DFT results

Ag2TiGeO5 (Cmc21) by r²SCAN => nearest neighbours (Ti–O) 1.75 Å, nearest neighbours (Ge–O) 1.76 Å, nearest neighbours (Ag–O) 2.24 Å
Ti2MnNiPt2Al2 (P-4m2) by r²SCAN => nearest neighbours (Ni–Al) 2.61 Å, nearest neighbours (Pt–Al) 2.61 Å, nearest neighbours (Ti–Mn) 2.61 Å, nearest neighbours (Ti–Pt) 2.61 Å
C5H7N3S (P21/c) by r²SCAN+rVV10 => nearest neighbours (H–N) 1.03 Å, nearest neighbours (C–H) 1.09 Å, nearest neighbours (C–N) 1.17 Å, nearest neighbours (C–S) 1.74 Å
Ba8PtN2 (C2/c) by r²SCAN+rVV10 => nearest neighbours (Ba–N) 2.44 Å, nearest neighbours (Ba–Pt) 3.10 Å